Computed values

Task: estimate the optB88-vdW//rev-vdW-DF2 result for the reaction Mo(cyclo[CCHCHCHCH])(CH2CHCH2)(CO)2* → Mo(CH2CHCH2)(CO)2* + cyclo[CCHCHCHCH]* on Mo(321) (remark: the same calculation in rev-vdW-DF2 missed its lab check; the saddle has no imaginary mode on a rigid slab).
Answer: activation barrier relative to the adsorbed reactant 0.42 eV

Q: What does rev-vdW-DF2 give for the loss of one H atom from adsorbed CCHCCHCH(C)O to the Ru(10-15) surface, leaving CCHCCCH(C)O* and H* (remark: this method missed its lab check)?
A: The activation barrier relative to the adsorbed reactant is 0.85 eV.

Task: estimate the optB88-vdW//rev-vdW-DF2 result for the elementary step NHNH* → 2NH* on the Rh(111) surface (remark: the same calculation in rev-vdW-DF2 missed its lab check).
Answer: activation barrier relative to the adsorbed reactant 0.80 eV and energy of the activated complex relative to the reactant in the gas phase -1.13 eV